When the reaction Cu(hfac)(vtms)* → Cu(hfac)* + vtms* on Al-terminated θ-CuAl2(001) precovered with 13.7 H per nm² (1.83 nm² cell, hfac: hexafluoroacetylacetonate, vtms: vinyltrimethylsilane, SiC5H12) is calculated with optB88-vdW//rev-vdW-DF2 (remark: the same calculation in rev-vdW-DF2 missed its lab check on clean surfaces' barriers; the barrier may be far too high, as the path may not begin at the reactant's lowest pose; the saddle has no imaginary mode on a rigid slab; the surface itself rearranges; the layer rearranges into a higher form than its reference, and a lower one may exist; may include a further rebuilding of the surface; it binds differently on the clean surface; the clean surface's value is doubtful; further bonds break past the saddle), the E_TS(covered) − E_TS(clean), both relative to the gas phase is 0.91 eV.

We ran r2SCAN+rVV10//rev-vdW-DF2 on the reaction H2O2* → 2 OH* on Ir(111) precovered with 1.9 hfac per nm² (1.61 nm² cell, hfac: hexafluoroacetylacetonate) (remark: the same calculation in rev-vdW-DF2 missed its lab check on clean surfaces' barriers; the saddle has no imaginary mode on a rigid slab; the saddle is mainly another motion than the bond's breaking; the clean surface's cell may differ in width; the top lies below the separated reactants or products) and found that its E_TS(covered) − E_TS(clean), both relative to the gas phase is -0.49 eV.

When the decomposition of SiH3CH3* to CH3* + SiH3* on Si-terminated Mo3Si(110) with an overlayer of 8.9 Si atoms nm⁻² (periodic surface cell of 1.35 square nanometres) is calculated with optB88-vdW//rev-vdW-DF2 (remark: the same calculation in rev-vdW-DF2 missed its lab check on clean surfaces' barriers; the surface itself rearranges; it binds differently on the clean surface), the E_TS(covered) − E_TS(clean), both relative to the gas phase is 1.37 eV.

We ran RPBE//rev-vdW-DF2 on the reaction Ru(chd)(CO)3* → Ru(CO)3* + chd* on Ru(10-15) precovered with 5.9 O per nm² (1.69 nm² cell, chd: 1,3-cyclohexadiene) (remark: the barrier may be far too high, as the path may not begin at the reactant's lowest pose; the layer rearranges into a higher form than its reference, and a lower one may exist; the search may have missed a lower arrangement of the layer; the clean surface was searched harder than the layer; DFT didn't follow the whole path; it binds differently on the clean surface; the clean surface's value is doubtful) and found that its E_TS(covered) − E_TS(clean), both relative to the gas phase is 2.04 eV.

We ran r2SCAN+rVV10//rev-vdW-DF2 on adsorbed AlH(CH3)2 splitting into adsorbed AlH(CH3) and adsorbed CH3 on the Al-terminated (110) facet of Al3Ta, precovered with 8.6 CH3O nm⁻² (periodic surface cell of 1.4 square nanometres) (remark: the same calculation in rev-vdW-DF2 missed its lab check on clean surfaces' barriers; the layer has a lower arrangement that the search missed; the surface itself rearranges; the layer rearranges into a higher form than its reference, and a lower one may exist; only an estimate, as no saddle converged; it binds differently on the clean surface) and found that its E_TS(covered) − E_TS(clean), both relative to the gas phase is 1.88 eV.

When the dissociation of adsorbed AlH(CH3)2 into adsorbed Al(CH3)2 and H on the Cl-covered, Al-terminated Al3Ti(110) surface (10.0 Cl nm⁻²) (periodic surface cell of 1.4 square nanometres) is calculated with r2SCAN+rVV10//rev-vdW-DF2 (remark: the same calculation in rev-vdW-DF2 missed its lab check on clean surfaces' barriers; the layer has a lower arrangement that the search missed; the barrier may be far too high, as the path may not begin at the reactant's lowest pose; the saddle has no imaginary mode on a rigid slab; the surface itself rearranges; may include a further rebuilding of the surface; it binds differently on the clean surface), the E_TS(covered) − E_TS(clean), both relative to the gas phase is 0.39 eV.

We ran optB88-vdW//rev-vdW-DF2 on the reaction Mo(CH2CHCH2)Cp(CO)2* + O* → Mo(CH2CHCH)Cp(CO)2* + OH* on Mo(110) precovered with 9.1 O per nm² (1.75 nm² cell) (remark: the same calculation in rev-vdW-DF2 missed its lab check on clean surfaces' barriers; the layer rearranges into a higher form than its reference, and a lower one may exist; the clean surface's cell may differ in width; it binds differently on the clean surface) and found that its E_TS(covered) − E_TS(clean), both relative to the gas phase is 2.33 eV.

When the elementary step H2* → 2H* on Rh(211) in the presence of 2.2 acac* per nm² (1.78 nm² cell, acac: acetylacetonate) is calculated with r2SCAN+rVV10//rev-vdW-DF2 (remark: the same calculation in rev-vdW-DF2 missed its lab check on clean surfaces' barriers; the slab's lower magnetic state isn't used; the clean surface's cell may differ in width), the E_TS(covered) − E_TS(clean), both relative to the gas phase is 0.46 eV.

We ran rev-vdW-DF2 on Co(CH2CHCH2)(CO)3(ads) → Co(CH2CHCH2)(CO)2(ads) + CO(ads) on CoSi2(111) (Si termination, Co precoverage 6.1 nm⁻²) (periodic surface cell of 1.49 square nanometres) (remark: this method missed its lab check on clean surfaces' barriers; the barrier may be far too high, as the path may not begin at the reactant's lowest pose; it binds differently on the clean surface) and found that its E_TS(covered) − E_TS(clean), both relative to the gas phase is -1.97 eV.

We ran RPBE//rev-vdW-DF2 on Ti(CH3)Cl3* → Ti(CH2)Cl3* + H* on Si-terminated C54-TiSi2(111) with 10.3 Cl/nm² preadsorbed (periodic surface cell of 1.36 square nanometres) (remark: the layer has a lower arrangement that the search missed; the surface itself rearranges; counts from the reactant's rearranged layer; the top may be too high, as its layer is in a higher form than the reactant's; may include a further rebuilding of the surface; the clean surface was searched harder than the layer; it binds differently on the clean surface) and found that its E_TS(covered) − E_TS(clean), both relative to the gas phase is 1.52 eV.

When the reaction Pt(CH3)2(CO)2* → Pt(CH3)(CO)2* + CH3* on Si-terminated PtSi(011) (axes b < a < c) precovered with 5.7 Cl per nm² (periodic surface cell of 1.58 square nanometres) is calculated with rev-vdW-DF2 (remark: this method missed its lab check on clean surfaces' barriers; it binds differently on the clean surface), the E_TS(covered) − E_TS(clean), both relative to the gas phase is 2.48 eV.

When the reaction Ni(iPr-dad)2* → Ni(CH3CH(CH3)NCHCHNC(CH3)CH3)(iPr-dad)* + H* on Al/Ni-terminated NiAl(110) precovered with 21.9 Ni per nm² (1.64 nm² cell, iPr-dad: 1,4-diisopropyl-1,4-diazabutadiene) is calculated with optB88-vdW//rev-vdW-DF2 (remark: the same calculation in rev-vdW-DF2 missed its lab check on clean surfaces' barriers; it binds differently on the clean surface), the E_TS(covered) − E_TS(clean), both relative to the gas phase is -1.41 eV.